| Formula | Space group | Theory | Remark | Maximum zone-center phonon frequency (no LO-TO splitting) [1/cm] |
|---|---|---|---|---|
| SnHgSe | #156 | r2SCAN+rVV10 | without LO-TO splitting | 131 |